Computed values

- bare InP(110), N atom (in H3N2; bonded to 2 H and N, and to In of the surface) of the adsorbed product of the step N2H4 → NHNH2* + H* (N2H4 dissociates at a bond to H), coverage 0.68 per nm²: r2SCAN ΔSCF on r2SCAN+rVV10 geometries (remark: not checked against measurements; the product may have lower forms) core-level N 1s binding-energy shift (relative to N bonded to 2 H and N in gaseous N2H4) -1.05 eV, initial-state part of the N 1s shift (relative to N bonded to 2 H and N in gaseous N2H4) 1.99 eV, final-state (screening) part of the N 1s shift (relative to N bonded to 2 H and N in gaseous N2H4) -3.04 eV
- substrate-free HfO<sub>2</sub> film with a thickness of 8 cation layers, cut parallel to the (101) plane of the polar Pca21 crystal, c as the polar axis, (1 O²⁻ added at +P, 1 O²⁻ removed at −P) per 36 Å²: one-shot HSE06 on r2SCAN+rVV10 orbitals and geometries (remark: not checked against measurements; includes the effect of the field from its faces' net charge; the bare film is only metastable) energy change from the bare film (per pair of charges put on the faces, negative if favorable) -0.258 eV
- 3-atom Sb nanocluster on Ru(0001) with O occupying 25% of the hcp hollows in a (2×2) superstructure, before reaction with the surface: r2SCAN+rVV10 (remark: this method missed its lab check; the slab's magnetism may be an artefact) energy of the heaped or upright form less the flat-lying form 2.61 eV
- Cu in Fm-3m, V-N pair (V on Cu's site and interstitial N), 108-site supercell: r²SCAN (remark: not checked against measurements; only an order of magnitude, with no vibrational entropy) log10 of the equilibrium pairing constant (the pairs' concentration over the product of the lone atoms', all per host atom, in dilute solution at 100 °C) 20.0, log10 of the equilibrium pairing constant (the pairs' concentration over the product of the lone atoms', all per host atom, in dilute solution at 400 °C) 11.4
- reaction AlI* + H* → Al* + HI* on Al/Cu-terminated θ-CuAl2(101): harmonic transition-state theory on optB88-vdW//rev-vdW-DF2 (remark: the same calculation in rev-vdW-DF2 missed its lab check on barriers; only an estimate, as no saddle converged) log10 of the forward rate constant in s⁻¹ (200 °C, per site at unit coverages) -5.5, log10 of the forward rate constant in s⁻¹ (300 °C, per site at unit coverages) -2.1, log10 of the forward rate constant in s⁻¹ (400 °C, per site at unit coverages) 0.2, log10 of the backward rate constant in s⁻¹ (300 °C, per site at unit coverages) 10.2
- 4H-SiC, Si-site Ti neighboring a Si-on-C antisite, 4H polytype, charge -1, spin 1/2, on the quasi-cubic site of C and the quasi-cubic site of Si, about Cs symmetry, nucleus: C with 4 Si at 1.87 to 1.89 Å, 3.99 Å from the atom with the most spin, mean of 2 alike: PBEsol on HSE06 geometries isotropic ¹³C hyperfine coupling a 36.0 MHz, axial ¹³C hyperfine coupling b (A∥ = a + 2b) 0.99 MHz, net spin on the atom (in its Voronoi cell) 0.015 electrons
- gaseous Zr(OMe)4(SMe2), name: (dimethyl sulfide)tetramethoxozirconium: ωB97X-D3(BJ) largest O-Zr-S angle 177 degrees
- polar Pca2₁ phase of ZrO<sub>2</sub> with 6.25 cat.% La and 6.25 cat.% Ta, (001) thin film, in-plane biaxial strain 0%, one Zr<sub>28</sub>La<sub>2</sub>Ta<sub>2</sub>O<sub>64</sub> quasirandom supercell, homogeneous ferroelectric switching along the polar/spacer layer-exchange path: GGA-PBEsol (remark: not checked against measurements) energy of the reversed state relative to the start, with the dopants left in place -3.6 meV per formula unit, spontaneous polarization (half the charge switched along c) 51.9 μC/cm²